First-principles data

Q: What does HISS give for tetragonal Hf$_5$VRu$_4$ (P4/mmm, #123) (remark: not the ground state; doubtful)?
A: The calculated band gap E$_g$ is 0.00 eV.

Q: What does HSE give for Mg2MnI6 (P-31m)?
A: The calculated band gap E$_g$ is 3.80 eV.

Task: estimate the HSE result for the (10-10) surface of Sc3NiGa3Ge2 (P-62m) (11.4 Å film).
Answer: calculated band gap E$_g$ 0.00 eV

Task: estimate the WC result for tetragonal Mg$_3$HfPd$_4$(110) surface (P4/mmm, #123) (film thickness 6.9 Å).
Answer: calculated band gap E$_g$ 0.00 eV